First-principles data

## delta′-Ti2N, Ti-site vanadium, 5% V
DFT (PBEsol) results
DOS within ~0.4 eV of E_F: 0.488 states/eV per atom

## Ba5Bi3 (space group P6_3/mcm)
hybrid DFT (HSE06) results
DOS within ~0.4 eV of E_F: 0.314 states/eV per atom

## TaWS3Se, freestanding sheet
DFT (r2SCAN) results
DOS within ~0.4 eV of E_F: 0.379 states/eV per atom

## FeNi2S4 (space group I4_1/amd)
DFT (r2SCAN) results
DOS within ~0.4 eV of E_F: 0.523 states/eV per atom

## MgLaZn2In (space group I-4m2), point defect Mg_Zn (q = 0), 25-atom cell
DFT (PBEsol) results
DOS within ~0.4 eV of E_F: 0.581 states/eV per atom

## Ga4NPAs2 (space group Pmm2), point defect Sb_P, 1 in 4
DFT (r2SCAN) results
DOS within ~0.4 eV of E_F: 0.029 states/eV per atom

## Au3Al2 (space group R-3m), neutral Au vacancy (12-fold site), 35-atom cell
SOGGA results
DOS within ~0.4 eV of E_F: 0.330 states/eV per atom

## Fe6Ga2Al (space group C2/m), point defect Al_Ga (q = 0), 27-atom cell
HISS results
remark: doubtful: the cells may be in different spin or electronic states, so their differences needn't come from the stated change
DOS within ~0.4 eV of E_F: 0.208 states/eV per atom
spin polarization near the Fermi level: -8.01 %
net μ_spin per cell: 48.4 μ_B
maximum local spin moment: 2.944 μ_B

## BaPt2Zn4 (space group P4_2/mnm)
DFT (r2SCAN) results
DOS within ~0.4 eV of E_F: 0.277 states/eV per atom

## eta-Ti4Ni2O, point defect S_O, 1 in 4
DFT (PBEsol) results
DOS within ~0.4 eV of E_F: 1.115 states/eV per atom
maximum local spin moment: 0.000 μ_B

## VNi (space group P4/nmm), neutral Ni-on-V antisite, 32-atom cell
DFT (r2SCAN) results
DOS within ~0.4 eV of E_F: 0.889 states/eV per atom
spin polarization near the Fermi level: -1.05 %
net μ_spin per cell: 3.142 μ_B
maximum local spin moment: 0.786 μ_B

## Ti3Pt (space group Pm-3n)
SG4 results
DOS within ~0.4 eV of E_F: 1.212 states/eV per atom

## Y3ZnGa2 (space group P-3m1)
hybrid DFT (HSE06) results
DOS within ~0.4 eV of E_F: 0.413 states/eV per atom

## V7Ge (space group I4/mmm), neutral V vacancy (site 1 of 3), 32-atom cell
DFT (PBEsol) results
DOS within ~0.4 eV of E_F: 1.240 states/eV per atom

## PdAu2In (space group P4/mmm), point defect V_Pd (q = 0), 32-atom cell
DFT (r2SCAN) results
DOS within ~0.4 eV of E_F: 0.368 states/eV per atom

## Ti5Ge3N (space group P6_3/mcm)
HSE12s results
remark: doubtful: the average over energy may be far from the value at the Fermi level itself, and can even change the other way
DOS within ~0.4 eV of E_F: 0.425 states/eV per atom

## Mg8Ga (space group I4/mmm)
MS-PBEl results
DOS within ~0.4 eV of E_F: 0.394 states/eV per atom

## Ga3AlN3As (space group Pm), point defect As_i (q = 0), 32-atom cell
hybrid DFT (HSE06) results
DOS within ~0.4 eV of E_F: 0.091 states/eV per atom

## Hf3Si2 (space group P4/mbm), point defect Hf_i (q = 0), 30-atom cell
DFT-LDA results
DOS within ~0.4 eV of E_F: 0.524 states/eV per atom

## BaIrPdIn2 (space group P4/nmm), point defect Ir_i (q = 0), 30-atom cell
DFT (r2SCAN) results
DOS within ~0.4 eV of E_F: 0.506 states/eV per atom

## Ir2Ni (space group I4/mmm)
DFT-LDA results
DOS within ~0.4 eV of E_F: 1.290 states/eV per atom

## Ba3ZrRu2O9 (space group P6_3/mmc), point defect V_Ba (q = 0) (site 1 of 2), 30-atom cell
DFT (PBEsol) results
DOS within ~0.4 eV of E_F: 0.469 states/eV per atom

## SrCa5Zn6 (space group C2/m), point defect V_Zn (q = 0) (next to 7 Ca, 1 Sr and 6 Zn), 36-atom cell
rev-vdW-DF2 results
DOS within ~0.4 eV of E_F: 0.701 states/eV per atom

## Ni6Pd2Sn3Sb (space group Pmm2)
vdW-DF2 results
DOS within ~0.4 eV of E_F: 0.764 states/eV per atom